DFT results

Formula  Space group  Method  Density [g/cm³]  Energy above competing phases [meV/atom]  Cohesive energy [eV/atom]
Ge1 K1 Mg1 S3  Cm, #8  r2SCAN  2.70  30  3.68